Simulation summary

| formula | space group | theory | result |
|---|---|---|---|
| Al2SiTe | I-42d | DFT-LDA | elastic constant C13 44.76 GPa; elastic constant C33 90.43 GPa; elastic constant C44 38.42 GPa; Poisson's ratio (Hill average) 0.280; longitudinal speed of sound in a polycrystal 5.421 km/s; transverse speed of sound in a polycrystal 2.995 km/s |
| Pt2 Ta5 V1 | No. 115 | DFT (PBEsol) | elastic constant C13 130.1 GPa; elastic constant C33 457.1 GPa; elastic constant C44 82.76 GPa; largest spin moment on one atom 0.419 μB; Poisson's ratio (Hill average) 0.308; longitudinal speed of sound in a polycrystal 4.725 km/s |
| Cs2 N2 S1 | No. 166 | AM05 | elastic constant C13 9.32 GPa; elastic constant C33 33.52 GPa; elastic constant C44 9.87 GPa; Poisson's ratio (Hill average) 0.261; longitudinal speed of sound in a polycrystal 2.806 km/s; transverse speed of sound in a polycrystal 1.596 km/s |
| Al1 Cu1 Mg2 Se4 | No. 121 | SOGGA | elastic constant C13 51.72 GPa; elastic constant C33 79.31 GPa; elastic constant C44 23.43 GPa; Poisson's ratio (Hill average) 0.358; longitudinal speed of sound in a polycrystal 4.581 km/s; transverse speed of sound in a polycrystal 2.151 km/s |